First-principles data

Q: What does PBEsol ΔSCF on HSE06 geometries give for an O atom (bonded to 2 Si at 1.60 to 1.64 Å with an angle of 123°; 2.7 Å from the defect's centre; 2.3 Å into the amorphous SiO2 from the interface) at interstitial H (charge -1; 4.5 Å into the amorphous SiO2 from the interface) in a stack of bilayer of a-Al$_2$O$_3$ on top of a-SiO$_2$ (remark: atoms' shifts narrowly missed their lab check; one small model of the interface; includes this model's interface dipole)?
A: The core-level O 1s binding-energy shift (relative to the mean line inside the amorphous Al2O3 without the defect) is -0.82 eV, the initial-state part of the O 1s shift (relative to the mean line inside the amorphous Al2O3 without the defect) is -1.34 eV and the final-state (screening) part of the O 1s shift (relative to the mean line inside the amorphous Al2O3 without the defect) is 0.52 eV.

Q: What does HSE06 ΔSCF give for an O atom (bonded to 2 Si at 1.64 to 1.66 Å with an angle of 131°; 5.0 Å from the defect's centre; 1.5 Å into the amorphous SiO2 from the interface) at interstitial H (charge +1; 0.3 Å into the β-Ga2O3 from the interface) in a stack of non-crystalline SiO$_2$ on the ($\bar{2}$01) plane of beta-phase Ga$_2$O$_3$ (remark: atoms' shifts narrowly missed their lab check; one small model of the interface; a lower structure may be missing; includes this model's interface dipole)?
A: The core-level O 1s binding-energy shift (relative to the mean line inside the β-Ga2O3 without the defect) is 1.95 eV.

Q: What does PBEsol ΔSCF on r2SCAN+rVV10 geometries give for an O atom (in C4H10AlO; bonded to C and Al, and to Ga of the surface) of reacted AlMe2(OiPr) (split into C4H10AlO (on Ga and O) and CH3 (on Ga)) on bare β-Ga2O3(010) (coverage 0.73 per nm²) (remark: not checked against measurements; the surface is metastable, as it has a lower form; other products may be lower)?
A: The core-level O 1s binding-energy shift (relative to O bonded to C and Al in gaseous AlMe2(OiPr)) is 0.54 eV.

Task: estimate the HSE06 ΔSCF on r2SCAN+rVV10 geometries result for a surface O atom (bonded to H and 2 La, and to Al of the adsorbate; donating an H bond to O; 0.1 Å above the adsorbate-free surface's top heavy atom) beside the adsorbed product of the step O-H* + AlMe2(OiPr) → O-AlMe(OiPr)* + CH4 on hydroxylated (0001) surface of hexagonal La$_2$O$_3$ with 10.0 OH groups per nm² (surface coverage 0.83 nm⁻²) (remark: its lab check passed, but had no case like this; one of several forms of this termination; the surface is metastable, as it has a lower form; the substrate's O line converged slowly; the product may have lower forms; a little less sure, as it converged slowly).
Answer: core-level O 1s binding-energy shift (relative to the substrate's own line) 3.13 eV

Task: estimate the r2SCAN ΔSCF result for an O atom (neighbours Zn at 2.04 Å (which has 5 O), Zn at 2.07 Å (4 O), In at 2.08 Å (5 O), Zn at 2.15 Å (4 O); 2.41 Å from the defect) at an O vacancy (charge +2; the missing O was bonded to 1 In and 3 Zn; nearest metals Zn at 2.2 Å, Zn at 2.2 Å, Zn at 2.3 Å, In at 2.4 Å and Zn at 3.0 Å) in amorphous In-Ga-Zn oxide (In:Ga:Zn = 1:3:6) (remark: not checked against measurements; a learned potential made the glass; includes a lasting rearrangement of the glass; without the cell's charged background, about 0.2 eV higher per unit of positive charge).
Answer: core-level O 1s binding-energy shift (relative to its element's mean in the defect-free film) 0.02 eV

Task: estimate the HSE06 ΔSCF result for an O atom (bonded to 3 Al at 1.73 to 1.94 Å; 1.9 Å from the defect's centre; 4.2 Å into the amorphous Al2O3 from the interface at the Ga face (0001) of Al0.25Ga0.75N) at an O vacancy (charge 0; 2.7 Å into the amorphous Al2O3 from the interface at the Ga face (0001) of Al0.25Ga0.75N) in a stack of Al$_2$O$_3$-on-Al$_{0.25}$Ga$_{0.75}$N heterostructure with (0001) substrate orientation (remark: atoms' shifts narrowly missed their lab check; one small model of the interface; the glass has partly ordered; atoms move off their sites).
Answer: core-level O 1s binding-energy shift (relative to the mean line inside the amorphous Al2O3 without the defect) -0.59 eV

Task: estimate the r2SCAN ΔSCF on HSE06 geometries result for an O atom (bonded to 1 O at 1.47 Å and 2 Hf at 2.16 to 2.20 Å; bonded to the added O; 0.1 Å into the amorphous HfO2 from the interface) at interstitial O (charge 0; 0.4 Å into the amorphous In3GaZn2O8 from the interface) in a stack of amorphous HfO2 on amorphous In3GaZn2O8 (remark: atoms' shifts narrowly missed their lab check; one small model of the interface).
Answer: core-level O 1s binding-energy shift (relative to the mean line inside the amorphous HfO2 without the defect) 2.27 eV

Task: estimate the r2SCAN ΔSCF on HSE06 geometries result for an O atom (bonded to 3 Al at 1.88 to 1.95 Å and 1 Zn at 2.22 Å; 5.1 Å from the defect's centre; 0.6 Å into the amorphous Al2O3 from the interface) at an O vacancy (charge 0; 1.0 Å into the amorphous InGaZn4O7 from the interface) in a stack of amorphous Al2O3 on amorphous InGaZn4O7 (remark: atoms' shifts narrowly missed their lab check; one small model of the interface; includes a wider rearrangement of the stack; atoms move off their sites).
Answer: core-level O 1s binding-energy shift (relative to the same atom without the defect) 1.31 eV

Q: What does HSE06 ΔSCF on r2SCAN geometries give for a N–O defect pair ($\mathrm{N_{P}}$–$\mathrm{O_{P}}$) in zinc-blende indium phosphide (space group No. 216) (charge -1, atom: O with 3 In at 2.16 to 2.19 Å, part of the defect) (remark: such values missed their lab check; one k-point can split like atoms by about 0.3 eV)?
A: The core-level O 1s binding-energy shift (relative to O on P's site at charge +1) is -1.39 eV.

Task: estimate the r2SCAN ΔSCF result for a La–vacancy defect pair ($\mathrm{La_{Zr}}$–$\mathrm{V_{O}}$) in zircon (ZrSiO$_4$) (charge -1, atom: O with 1 Si at 1.61 Å, 1 Zr at 2.17 Å and 1 La at 2.36 Å, 2.4 Å from the defect) (remark: such values missed their lab check).
Answer: core-level O 1s binding-energy shift (relative to the perfect crystal) -0.65 eV, initial-state part of the O 1s shift (relative to the perfect crystal) -0.71 eV and final-state (screening) part of the O 1s shift (relative to the perfect crystal) 0.06 eV

Task: estimate the PBEsol ΔSCF on r2SCAN geometries result for a La–vacancy defect pair ($\mathrm{La_{Zr}}$–$\mathrm{V_{O}}$) in HZO (space group No. 7) (polar orthorhombic phase, Hf and Zr in alternate (001) planes, charge -1, on the O site with 2 Zr at 2.04 to 2.16 Å and 1 Hf at 2.13 Å, atom: O with 2 Hf at 2.09 to 2.21 Å, 1 Zr at 2.17 Å and 1 La at 2.48 Å, 2.5 Å from the defect) (remark: such values missed their lab check).
Answer: core-level O 1s binding-energy shift (relative to the same site in the perfect crystal) -0.48 eV and core-level O 1s binding-energy shift (relative to the mean over O's sites in the perfect crystal) -0.26 eV

Task: estimate the HSE06 ΔSCF result for an O atom (bonded to 1 Al at 1.86 Å and 2 Zr at 2.09 to 2.14 Å; 0.3 Å from the defect's centre; 0.1 Å into the amorphous ZrO2 from the interface) at an O vacancy (charge +2; 0.1 Å into the amorphous Al2O3 from the interface) in a stack of bilayer of a-ZrO$_2$ on top of a-Al$_2$O$_3$ (remark: atoms' shifts narrowly missed their lab check; one small model of the interface; includes a wider rearrangement of the stack; atoms move off their sites; the defect has rebonded away from its first site).
Answer: core-level O 1s binding-energy shift (relative to the mean line inside the amorphous ZrO2 without the defect) 1.03 eV

Q: What does r2SCAN ΔSCF give for an O atom (neighbours Zn at 1.92 Å (which has 4 O), In at 2.16 Å (5 O), Zn at 2.29 Å (5 O), In at 2.30 Å (6 O); 3.09 Å from the defect) at an O vacancy holding one H (charge +1; as H on metal; the missing O was bonded to 1 In, 1 Ga and 2 Zn; nearest metals Ga at 1.8 Å, Zn at 2.2 Å, In at 2.5 Å, Zn at 2.9 Å and Ga at 3.2 Å) in amorphous In-Ga-Zn oxide (In:Ga:Zn = 1:1:2) (remark: not checked against measurements; a learned potential made the glass; without the cell's charged background, about 0.2 eV higher per unit of positive charge)?
A: The core-level O 1s binding-energy shift (relative to its element's mean in the defect-free film) is -0.50 eV.

Q: What does HSE06 ΔSCF on r2SCAN+rVV10 geometries give for an O atom (bonded to C, and to Hf of the surface; O-C 1.19 Å, O-surface Hf 2.32 Å) of intact adsorbed CoCp(CO)2 on bare m-HfO$_2$($\bar{1}$11) surface (surface coverage 0.76 nm⁻²) (remark: not checked against measurements)?
A: The core-level O 1s binding-energy shift (relative to O bonded to C in gaseous CoCp(CO)2) is -0.94 eV.

Task: estimate the r2SCAN ΔSCF on r2SCAN+rVV10 geometries result for an O atom (bonded to C, and to Zn of the surface) of intact adsorbed HCOOH on bare wurtzite ZnO(10$\bar{1}$0) surface (surface coverage 0.75 nm⁻²) (remark: not checked against measurements; at best metastable, as a reacted form is lower).
Answer: core-level O 1s binding-energy shift (relative to O bonded to C in gaseous HCOOH) -2.78 eV, initial-state part of the O 1s shift (relative to O bonded to C in gaseous HCOOH) -0.55 eV and final-state (screening) part of the O 1s shift (relative to O bonded to C in gaseous HCOOH) -2.23 eV

Task: estimate the r2SCAN ΔSCF result for an O atom (of a hydroxyl; neighbours In at 2.16 Å (which has 5 O), In at 2.36 Å (7 O), In at 2.47 Å (6 O); H at 0.979 Å; 0.98 Å from the defect) at interstitial H (charge +1; as a hydroxyl; nearest metals In at 2.7 Å, In at 2.7 Å, In at 2.8 Å, In at 2.9 Å and In at 3.0 Å) in amorphous In-Ga oxide (In:Ga = 3:1) (remark: a learned potential made the glass; includes a lasting rearrangement of the glass; without the cell's charged background, about 0.2 eV higher per unit of positive charge).
Answer: core-level O 1s binding-energy shift (relative to its element's mean in the defect-free film) 1.33 eV

Q: What does r2SCAN ΔSCF on HSE06 geometries give for an O atom (bonded to 2 Si at 1.64 to 1.66 Å and 1 Hf at 2.64 Å; 3.7 Å from the defect's centre; 1.1 Å into the amorphous SiO2 from the interface) at an O vacancy with added 2 H (charge 0; 0.3 Å into the amorphous SiO2 from the interface) in a stack of monoclinic HfO$_2$(001) slab supported on non-crystalline SiO$_2$ (remark: atoms' shifts narrowly missed their lab check; one small model of the interface; atoms move off their sites)?
A: The core-level O 1s binding-energy shift (relative to the same atom without the defect) is 1.88 eV.

Q: What does HSE06 ΔSCF on r2SCAN geometries give for an O atom (neighbours Ga at 1.87 Å (which has 4 O), Ga at 1.89 Å (4 O), Zn at 1.99 Å (4 O)) in amorphous ternary oxide containing gallium and zinc in a mole ratio of 2 to 1 (quenched structure 8, no defects) (remark: not checked against measurements; a learned potential made the glass)?
A: The core-level O 1s binding-energy shift (relative to its element's mean in the defect-free film) is 0.20 eV.

Task: estimate the HSE06 ΔSCF on r2SCAN+rVV10 geometries result for an O atom (bonded to H and C, and to Al of the surface; donating an H bond to O) of intact adsorbed EtOH on hydroxylated (0001)-oriented α-Al$_2$O$_3$ slab with 5.1 singly coordinated and 5.1 bridging OH groups per nm² (surface coverage 0.73 nm⁻²) (remark: not checked against measurements; a bond of the surface opens).
Answer: core-level O 1s binding-energy shift (relative to O bonded to H and C in gaseous EtOH) 1.22 eV